orthorhombic Zn2CuSrF8 (Cmmm) was studied in r2SCAN+U, where its atomic volume equals 13.3 A^3/atom.

triclinic KS2F9 (P-1) was studied in r2SCAN+rVV10, where its m_h* at 25° from [1−1−1] equals 6.8 m0, its m_h* at 28° from [111] equals 13 m0 and its m_h* at 11° from [11−1] equals 29 m0.

monoclinic Zr3Pb2S8 (C2/m) was studied in r2SCAN+rVV10, where its hole effective mass at 9° from the c* axis equals 0.50 m0, its hole effective mass at 9° from the a axis equals 0.56 m0 and its hole effective mass along the b axis equals 1.3 m0.

rhombohedral AlPd2Ca (R-3m) was studied in DFT-r2SCAN, where its spectral width of the hyperbolic regime equals 0.39 eV and its interband ε_2 averaged over 800–2500 nm equals 7.5.

Within DFT-r2SCAN, ZnAl4 (R-3m) is found to have a worst-axis resistivity scaling figure of merit ρ_0 × λ of 6.66 ×10⁻¹⁶ Ω m².

hexagonal ZnAuHf4C2 (P-6m2) was studied in DFT-r2SCAN, where its atomic volume equals 16.3 A^3/atom.

Within DFT-r2SCAN, rhombohedral Np3PaNa4N8 (R-3m) is found to have a 6d-projected electron count per Pa site in the occupied bands of 1.9, a Pa 6d-band center vs. E_F (occupied states) of -3.79 eV, a 5f-projected electron count per Pa site in the occupied bands of 1.5, a Pa 5f-band center vs. E_F (occupied states) of -2.53 eV, a 6d-projected electron count per Np site in the occupied bands of 1.8 and a Np 6d-band center vs. E_F (occupied states) of -3.70 eV.

RbCd2F6 (P-31m) was studied in DFT-r2SCAN, where its spectral width of the hyperbolic regime equals 0.35 eV and its interband ε_2 averaged over 800–2500 nm equals 2.2.

Within r2SCAN+U+rVV10, monoclinic In2MnBr6Cl2 (C2/m) is found to have a splitting between the top valence band and the next same-spin band of 0.20 eV.

monoclinic CsTeSe3 (P21/c) was studied in r2SCAN+rVV10, where its electron mass parallel to the b-axis equals 0.29 m0, its electron m* at 10° relative to the a–b plane normal equals 0.57 m0 and its electron effective mass at 10° from the a axis equals 1.8 m0.

Within DFT-r2SCAN, NbAuZnAl (Pmmm) is found to have an electric field gradient V_zz at Nb of 1.05 ×10²¹ V/m², an asymmetry parameter of the electric field gradient at Nb of 0.76, an absolute value of the nuclear quadrupole coupling constant of niobium of 8.11 MHz, a highest pure quadrupole resonance frequency of niobium of 1.29 MHz, an electric field gradient V_zz at Zn of 4.75 ×10²¹ V/m² and an asymmetry parameter of the electric field gradient at Zn of 0.19.

CaAg2 (Imma) was studied in DFT-r2SCAN, where its reflectance at a wavelength of 450 nm equals 72 %, its reflectance at a wavelength of 550 nm equals 76 %, its reflectance at a wavelength of 633 nm equals 74 % and its reflectance at a wavelength of 650 nm equals 73 %.

Within DFT-r2SCAN, Sr3(PO4)2 (Cmce) is found to have a m_e* of 0.51 m0.

Within r2SCAN+U+rVV10, NiPtCl6 (P-31c) is found to have a splitting between the top valence band and the next same-spin band of 0.00 eV.

monoclinic As2Te2O9 (Cc) was studied in DFT-r2SCAN, where its bulk modulus K equals 52 GPa.

Within r2SCAN+rVV10, monoclinic calcium diantimonide (P21/m) is found to have a DOS at E_F with SOC of 0.20 per eV per atom.

C14H9Cl2N3O3S (P-1) was studied in r2SCAN+rVV10, where its E_f equals -0.11 eV atom⁻¹.

monoclinic C12H8CoN4 (C2/c) was studied in r2SCAN+rVV10, where its m_e* equals 20.00 m0.

Within r2SCAN+rVV10, orthorhombic Ag2BaAsTe4 (I222) is found to have a reflectance at a wavelength of 450 nm of 33 %, a reflectance at a wavelength of 550 nm of 36 %, a reflectance at a wavelength of 633 nm of 38 % and a reflectance at a wavelength of 650 nm of 37 %.

Within DFT-r2SCAN, orthorhombic ZnBa2Si3 (Fmmm) is found to have a shear modulus of elasticity of 43.9 GPa, a Young's modulus of elasticity of 105 GPa, a Poisson's ratio of 0.19, a density ρ of 4.55 g/cm³, a modulus of hydrostatic compression of 56.3 GPa and a universal anisotropy index A^U of 0.08.

orthorhombic Ga3Ni2Ca3 (Cmcm) was studied in DFT-r2SCAN, where its absorption cross section per unit volume of a small sphere in water from 400 to 700 nm equals 25 μm²/μm³ and its absorption cross section per unit volume of a small sphere in water from 700 to 1350 nm equals 5.7 μm²/μm³.

Within r2SCAN shifted to the HSE06 gap, cubic GdTlFr2F6 (Fm-3m) is found to have a zero-frequency electronic refractive index of 1.61, a high-frequency dielectric constant of 2.59, a n at 589 nm of 1.63, an Abbe no. of 50, a direct-transition absorption onset at α = 1 × 10⁴ cm⁻¹ of 6.32 eV and a calculated excess of the optical onset over the energy gap of 0.53 eV.

Within DFT-r2SCAN, tetragonal Ga2Ti2Sc (P4/mbm) is found to have an E_f of -0.47 eV atom⁻¹.

tetragonal Y2Ge3 (P4/mbm) was studied in DFT-r2SCAN, where its ε_2^inter(3 eV) equals 16 and its ε_2^inter(5 eV) equals 9.3.